DFT results

## amorphous InGaZnO4 with 6.9 OH per nm², band of the bend of OH bonded to Ga and In (the highest in wavenumber of 3 such; one mode per cell), 1.2 nm² cell
rev-vdW-DF2 results
remark: not checked against measurements; one small patch, and a learned potential made the glass
integrated IR absorption intensity per cell, polarised along the surface normal: 4.6 km/mol

## inverse spinel Zn$_2$SnO$_4$ (P4$_1$22), hydrogen incorporated on the oxygen sublattice (HO), Wyckoff site 8d, coordinated by 3 Zn and 1 Sn at an average distance of 2.04 Å
r2SCAN meta-GGA results
minimum H–Sn interatomic distance in charge state +1: 1.92 Å
H dopant offset from the lattice site at q = +1: 0.27 Å

## Cl-for-O substitution in amorphous In-Zn oxide with 1 In to every 2 Zn, O site originally coordinated by Zn (1.88 Å) and two In (2.03 and 2.05 Å)
HSE06 (relaxed in HSE06) results
remark: a learned potential made the glass; not checked against measurements; one site in one model; includes a lasting rearrangement of the glass
reaction energy E$_r$ for occupying the vacant O site from ½Cl$_2$ (charge state going from 0 to +1, electron chemical potential at the CBM, negative if downhill): -1.24 eV
reaction energy E$_r$ for occupying the vacant O site from ½Cl$_2$ (charge state going from +2 to +1, electron chemical potential at the CBM, negative if downhill): -2.38 eV

## monoclinic HfO2(001) on amorphous SiO2, Hf atom (bonded to 6 O at 2.00 to 2.18 Å; 2.5 Å from the defect's centre; 1.6 Å into the monoclinic HfO2 from the interface) at an O vacancy (charge 0; 0.2 Å into the monoclinic HfO2 from the interface) in a stack
r2SCAN ΔSCF on HSE06 geometries results
remark: atoms' shifts narrowly missed their lab check; one small model of the interface; the frozen core made Hf's shifts 21% too large in test molecules
Hf 4f CLS vs. the same atom with the defect absent: -0.34 eV

## CaPdPb (P-62m), r2SCAN lattice parameters and atomic positions
r2SCAN meta-GGA results
resistivity–mean free path product for transport along a, constant-λ approximation: 22.3 ×10⁻¹⁶ Ω m²
product of bulk resistivity and electron mean free path for current along c, with constant mean free path: 17.9 ×10⁻¹⁶ Ω m²
resistivity-mean free path product ρλ in the constant-λ approximation (from the orientationally averaged conductivity): 20.6 ×10⁻¹⁶ Ω m²

## ordered Hf$_{0.5}$Zr$_{0.5}$O$_2$ (Pc), lanthanum incorporated on the zirconium sublattice (LaZr), polar orthorhombic phase, Hf and Zr in alternate (001) planes, charge +2, spin 3/2, about C1 symmetry, nucleus: Hf with 7 O at 2.02 to 2.32 Å, 5.11 Å from the atom with the most spin
r2SCAN on HSE06 geometries results
remark: a lower, rearranged state exists; the ground state is unsure; the defect's images may have set the spin's place; the isotropic part lacks core polarization
A$_{iso}$(¹⁷⁷Hf): -7.21 MHz
b(¹⁷⁷Hf) in A∥ = a + 2b: -0.32 MHz

## gas-phase reaction N2O → N2 + O
r2SCAN+rVV10//PBE0-D3(BJ) results
remark: not checked against measurements
reaction enthalpy at 298 K: 222.8 kJ/mol

## Cu(acac)2 adsorbed on Cu(111), acac: acetylacetonate
r2SCAN+rVV10//rev-vdW-DF2 results
remark: the same calculation in rev-vdW-DF2 missed its lab check
adsorbate binding energy (negative = attractive): -2.00 eV
formation energy relative to Cu(s), CH$_4$(g), H$_2$O(g) and H$_2$(g): 11.08 eV

## InCl$_3$ adsorbate on a clean TiO$_2$(101) substrate (anatase phase), molecular adsorption, coverage 0.86 nm⁻²
RPBE-D3//r2SCAN+rVV10 results
remark: not checked against measurements; counts from the monomer, though the vapour can be largely dimers
electronic adsorption energy ΔE$_{ads}$, exothermic negative: -1.75 eV

## gaseous Ta(NtBu)H, name: (tert-butylimido)hydridotantalum
ωB97X-D3(BJ) results
remark: a ground state's spin is unsure; lacks the spin-orbit correction
Hirshfeld charge on Ta: 0.37 e
Hirshfeld charge of the tert-butylimido group: -0.22 e
Hirshfeld partial charge on the terminal hydrogen bound to the central tantalum: -0.15 e

## the gas-phase ion-pair formation e⁻ + WF2Cl4 → WF2Cl3⁺ + Cl⁻ + e⁻
ωB97M-V//ωB97X-D3(BJ) results
remark: not checked against measurements
thermodynamic threshold (T = 0 K): 7.42 eV

## Cu$_2$O(100) with bridging OH at an areal density of 5.6/nm², standing in for copper's native oxide, reaction Mo(C6H6)2 → Mo(C6H6)* + C6H6, A = 1.43 nm², P = 10 Pa
transition-state theory on rev-vdW-DF2//r2SCAN+rVV10 results
remark: this method missed its lab check on sticking probabilities; a higher saddle may lie on the way; a lower path may exist; an unconfirmed saddle; its electronic state is in doubt; with estimated vibrations
Arrhenius E$_a$ of the reaction from the adsorbed state at 250 °C: 1.58 eV
log10 of the surface reaction rate constant relative to the adsorbed state, k in s⁻¹, T = 250 °C: -1.7